Calculated properties

the gas-phase reaction Y(OMe)3 + NH3 → Y(NH2)(OMe)2 + MeOH by ωB97M-V (remark: not checked against measurements; the saddle lies below the separated products; the reactants first form a complex; the barrier from the reactants' complex may be much higher) → Gibbs energy of activation at 298 K and 1 bar (one step, from separated reactants) 18 kJ/mol, Gibbs energy of activation at 500 K and 1 bar (one step, from separated reactants) 49 kJ/mol, Gibbs energy of activation at 700 K and 1 bar (one step, from separated reactants) 80 kJ/mol, activation entropy at 298 K and 1 bar (one step, from separated reactants) -148 J/(mol K)